Simulation summary

gaseous BF3(py), name: trifluoro(pyridine)boron | G0W0@ωB97X-D3(BJ)//ωB97X-D3(BJ) (remark: not checked against measurements) | binding energy of occupied level 17 counted down from the HOMO, degenerate levels counted once 22.0 eV | binding energy of occupied level 18 counted down from the HOMO, degenerate levels counted once 25.6 eV | binding energy of occupied level 19 counted down from the HOMO, degenerate levels counted once 26.6 eV | binding energy of occupied level 20 counted down from the HOMO, degenerate levels counted once 30.9 eV | binding energy of occupied level 21 counted down from the HOMO, degenerate levels counted once 35.7 eV | binding energy of occupied level 22 counted down from the HOMO, degenerate levels counted once 36.8 eV